{"formula": "monoclinic Bi2 Ni1 Pd1 Sr1", "sg": "P2₁/m, #11", "xc": "r²SCAN", "plasma frequency ω_p [eV]": 3.79, "Fermi-surface rms average of v_F [×10⁵ m/s]": 5.22, "electrical resistivity times electron MFP [×10⁻¹⁶ Ω m²]": 19.6, "lowest Drude plasma frequency [eV]": 2.66, "highest plasma frequency ω_p in any direction [eV]": 4.27, "ρλ product along the best axis [×10⁻¹⁶ Ω m²]": 15.5}